DFT results

amorphous HfF4, ligand transfer F* + BCl3 → Cl* + BFCl2, which hands Cl to a top Hf atom (originally bonded to 6 F), 1.39 nm² cell | transition-state theory on ωB97M-V//r²SCAN+rVV10 (remark: r2SCAN+rVV10 missed its lab check on barriers; a lower path may exist; much of the barrier may be the way back from a partly reacted state; one site of one small amorphous model) | log10 of the rate per vacant site in s⁻¹ for barrier crossing from the gas phase, 1 Torr and 150 °C 4.6 | log10 of the rate per vacant site in s⁻¹ for barrier crossing from the gas phase, 1 Torr and 250 °C 3.9 | log10 of the rate per vacant site in s⁻¹ for barrier crossing from the gas phase, 1 Torr and 350 °C 3.4
Si(111):Cl, reaction GeCl2(g) + Cl* → GeCl3* (insertion in a surface bond) at a surface Si atom, simulation box cross-sectional area: 1.15 nm2 | transition-state theory on RPBE//r²SCAN+rVV10 (remark: not checked against measurements) | base-10 logarithm of the forward reaction rate (s⁻¹ per vacant site) for the gaseous reactant at 1 Torr and 400 °C -16.9 | base-10 logarithm of the forward reaction rate (s⁻¹ per vacant site) for the gaseous reactant at 1 Torr and 600 °C -12.8 | base-10 logarithm of the forward reaction rate (s⁻¹ per vacant site) for the gaseous reactant at 1 Torr and 800 °C -10.2 | base-10 logarithm of the forward reaction rate (s⁻¹ per vacant site) for the gaseous reactant at 1 Torr and 1000 °C -8.4
α-quartz SiO2(0001) with 9.7 F per nm², etch step (*O)2SiF2 + ClF3(g) → (*O)SiF3 + *OClF2 (ClF3 breaking the Si-O back bond), periodic surface cell, 1.44 nm² in area | transition-state theory on ωB97M-V//r²SCAN+rVV10 with a CCSD(T) cluster correction (remark: r2SCAN+rVV10 missed its lab check on barriers; a lower path may exist) | log10 of the rate per vacant site in s⁻¹ for barrier crossing from the gas phase, 1 Torr and 25 °C -20.8 | log10 of the rate per vacant site in s⁻¹ for barrier crossing from the gas phase, 1 Torr and 250 °C -12.0 | log10 of the rate per vacant site in s⁻¹ for barrier crossing from the gas phase, 1 Torr and 600 °C -7.1 | log10 of the rate constant (s⁻¹) from the adsorbed state at 25 °C -13.8 | log10 of the rate constant (s⁻¹) from the adsorbed state at 250 °C -3.5 | log10 of the rate constant (s⁻¹) from the adsorbed state at 600 °C 2.0
otherwise H-covered Si(001) with a (2×1) reconstruction, reaction SiCl4(g) → SiCl3* + Cl* (dissociative adsorption; SiCl3 goes to the Ge atom and Cl to the Si atom) at the two atoms of one dimer (bare Si and bare Ge), slab model with a 2.36 nm² lateral cell | transition-state theory on rev-vdW-DF2//r²SCAN+rVV10 (remark: r2SCAN+rVV10 missed its lab check on barriers) | log₁₀ of the rate of crossing the barrier from the gas, per free site, in s⁻¹, at p = 1 Torr and T = 400 °C 1.0 | log₁₀ of the rate of crossing the barrier from the gas, per free site, in s⁻¹, at p = 1 Torr and T = 600 °C 1.2 | log₁₀ of the rate of crossing the barrier from the gas, per free site, in s⁻¹, at p = 1 Torr and T = 800 °C 1.4 | log₁₀ of the rate of crossing the barrier from the gas, per free site, in s⁻¹, at p = 1 Torr and T = 1000 °C 1.5 | log10 of the rate constant in s⁻¹ from the adsorbed state at 400 °C 9.1 | log10 of the rate constant in s⁻¹ from the adsorbed state at 600 °C 9.8
β-Si3N4(0001) with 6.0 NH2 and 6.0 NH per nm², reaction N-GaMe2* + NH3 → N-GaMe(NH2)* + CH4 (co-reactant's ligand exchange; following N-H* + GaMe3 → N-GaMe2* + CH4; the grafted Ga is bonded to one N and one NH2 of the surface), 1.50 nm² cell | transition-state theory on ωB97M-V//r²SCAN+rVV10 (remark: r2SCAN+rVV10 missed its lab check on barriers) | log₁₀ of the rate of crossing the barrier from the gas, per free site, in s⁻¹, at p = 1 Torr and T = 100 °C -12.8 | log₁₀ of the rate of crossing the barrier from the gas, per free site, in s⁻¹, at p = 1 Torr and T = 200 °C -9.2 | log₁₀ of the rate of crossing the barrier from the gas, per free site, in s⁻¹, at p = 1 Torr and T = 300 °C -6.8 | log₁₀ of the rate of crossing the barrier from the gas, per free site, in s⁻¹, at p = 1 Torr and T = 400 °C -5.1 | log10 of the rate constant in s⁻¹ from the adsorbed state at 100 °C -7.7 | log10 of the rate constant in s⁻¹ from the adsorbed state at 200 °C -3.1
fluorinated rutile TiO2(110), with 5.2 terminal F and 5.2 bridging F per nm², etch step *TiF2 + HCl(g) → *TiF2-Cl + H (on 1 O) (HCl splitting its H-Cl bond), at a site where one Ti atom starts bonded to O at 1.86, O at 1.90, O at 1.90, O at 2.02, F at 1.97, F at 1.97 Å, 1.15 nm² cell | transition-state theory on rev-vdW-DF2//r²SCAN+rVV10 (remark: not checked against measurements; a lower path may exist; a surface atom is also pulled from its site; sensitive to the slab's thickness; the surface is metastable, as it has a lower form) | log10 of the rate per vacant site in s⁻¹ for barrier crossing from the gas phase, 1 Torr and 25 °C -19.0 | log10 of the rate per vacant site in s⁻¹ for barrier crossing from the gas phase, 1 Torr and 250 °C -10.0 | log10 of the rate per vacant site in s⁻¹ for barrier crossing from the gas phase, 1 Torr and 600 °C -5.2 | log10 of the rate constant (s⁻¹) from the adsorbed state at 25 °C -12.5 | log10 of the rate constant (s⁻¹) from the adsorbed state at 250 °C -2.6
H-covered GaP(001)-2×2, reaction In(CH3)3(g) + H* → In(CH3)2* + CH4(g) (exchange with a surface group; the molecule's C atom bonds to the surface group's H atom, and the rest of the molecule stays on the surface) at a surface P atom, one hydrogen atom per dimer, 1.18 nm² surface cell | transition-state theory on r²SCAN+rVV10 (remark: not checked against measurements) | log₁₀ of the rate of crossing the barrier from the gas, per free site, in s⁻¹, at p = 1 Torr and T = 400 °C 1.0 | log₁₀ of the rate of crossing the barrier from the gas, per free site, in s⁻¹, at p = 1 Torr and T = 550 °C 0.9 | log₁₀ of the rate of crossing the barrier from the gas, per free site, in s⁻¹, at p = 1 Torr and T = 700 °C 0.8 | log10 of the rate constant in s⁻¹ from the adsorbed state at 400 °C 6.8 | log10 of the rate constant in s⁻¹ from the adsorbed state at 550 °C 7.9 | log10 of the rate constant in s⁻¹ from the adsorbed state at 700 °C 8.6
clean AlN(000-1)-(2×2) surface with Al adatoms, reaction SiH4(g) → SiH3* + H* (dissociative adsorption; SiH3 goes to the Al adatom and H to the N rest atom) at an adatom and the nearest rest atom (bare Al and bare N), slab model with a 1.00 nm² lateral cell | transition-state theory on RPBE//r²SCAN+rVV10 (remark: r2SCAN+rVV10 missed its lab check on barriers; a lower path may exist) | log₁₀ of the rate of crossing the barrier from the gas, per free site, in s⁻¹, at p = 1 Torr and T = 1100 °C 3.3 | log₁₀ of the rate of crossing the barrier from the gas, per free site, in s⁻¹, at p = 1 Torr and T = 1350 °C 3.4 | log₁₀ of the rate of crossing the barrier from the gas, per free site, in s⁻¹, at p = 1 Torr and T = 1600 °C 3.5
Ge(100)-(2×1), with one Cl on each dimer atom, etch step (*Ge)2(*GeCl)GeCl + NH3(g) → (*Ge)2(*GeCl)Ge(NH2) + HCl(g) (NH3 replacing Cl), 1.28 nm² cell | transition-state theory on rev-vdW-DF2//r²SCAN+rVV10 (remark: r2SCAN+rVV10 missed its lab check on barriers; the products lie above the transition state; the saddle may be that of another motion) | base-10 logarithm of the reaction rate in s⁻¹ per unoccupied site, starting from the gaseous reactant at 1 Torr and 25 °C -5.1 | base-10 logarithm of the reaction rate in s⁻¹ per unoccupied site, starting from the gaseous reactant at 1 Torr and 250 °C -2.2 | base-10 logarithm of the reaction rate in s⁻¹ per unoccupied site, starting from the gaseous reactant at 1 Torr and 600 °C -0.5 | log10 of the rate constant in s⁻¹ for reaction from the adsorbed state at 25 °C -0.9 | log10 of the rate constant in s⁻¹ for reaction from the adsorbed state at 250 °C 4.7 | log10 of the rate constant in s⁻¹ for reaction from the adsorbed state at 600 °C 7.7
otherwise hydrogen-terminated silicon (001)-(2×1) with one carbon atom just below the adsorption site, reaction Ge2H6(g) → GeH3* + GeH3* (dissociative adsorption) at the two atoms of one dimer (bare Si and bare Si), slab model with a 2.36 nm² lateral cell | transition-state theory on RPBE//r²SCAN+rVV10 (remark: r2SCAN+rVV10 missed its lab check on barriers; a lower path may exist) | log₁₀ of the rate of crossing the barrier from the gas, per free site, in s⁻¹, at p = 1 Torr and T = 400 °C -8.9 | log₁₀ of the rate of crossing the barrier from the gas, per free site, in s⁻¹, at p = 1 Torr and T = 600 °C -6.5 | log₁₀ of the rate of crossing the barrier from the gas, per free site, in s⁻¹, at p = 1 Torr and T = 800 °C -5.0 | log₁₀ of the rate of crossing the barrier from the gas, per free site, in s⁻¹, at p = 1 Torr and T = 1000 °C -3.9
clean GaN(000-1)-(2×2) surface with Ga adatoms, reaction H2(g) → H* + H* (dissociative adsorption; H goes to the N rest atom and H to the Ga adatom) at an adatom and the nearest rest atom (bare Ga and bare N), slab model with a 1.05 nm² lateral cell | transition-state theory on r²SCAN+rVV10 (remark: this method missed its lab check on barriers) | log₁₀ of the rate of crossing the barrier from the gas, per free site, in s⁻¹, at p = 1 Torr and T = 700 °C 2.5 | log₁₀ of the rate of crossing the barrier from the gas, per free site, in s⁻¹, at p = 1 Torr and T = 900 °C 2.7 | log₁₀ of the rate of crossing the barrier from the gas, per free site, in s⁻¹, at p = 1 Torr and T = 1100 °C 2.9